stannite CuZn2InS4 in I-42m, +0.8% uniaxial strain along [110] | HSE06 hybrid DFT | lattice constant a 5.508 angstrom | unit cell dimension c 10.97 angstrom | density ρ 4.365 g/cm^3 | mean nearest-neighbour distance 2.360 angstrom | smallest first-neighbour distance of indium 2.469 angstrom | distance from indium to the furthest atom in its first coordination sphere 2.471 angstrom
ZnSnO3 in Amm2 | MACE-MPA-0+D3(BJ) (machine-learned potential) (remark: without LO-TO splitting) | top zone-centre optical mode 681 cm⁻¹